When interstitial H in the Al$_{2}$O$_{3}$/Ge(001) interface region (d = 0.0 Å into a-Al$_{2}$O$_{3}$ from the lower Ge(001) interface (#2), bound to 1 O (q = +1) and to 1 Ge (q = -1)) is calculated with HSE06 (remark: one site in one model; shallow levels aren't counted), the stable defect charge state q from VBM to CBM of Ge is 1 e.
We ran TASK on interstitial H in the HfO$_{2}$/Ge(001) interface region (1.4 Å into the amorphous HfO2 from interface 2, the lower (001) face of Ge against HfO2, bonded to 1 O at charge +1, bonded to 2 Hf at charge -1) (remark: one site in one model; shallow levels aren't counted) and found that its stable defect charge state q from VBM to CBM of Ge is 1 e.
We ran HISS on a regular Ge-Ge bond site with hydrogen added near the interface between GeO$_{2}$ and a (001)-oriented Ge substrate (model 2) (0.0 Å deep in Ge, measured from interface 1) (remark: one site in one model; shallow levels aren't counted; the passivant doesn't stay bonded at the defect) and found that its stable defect charge state q from VBM to CBM of Ge is 1 e.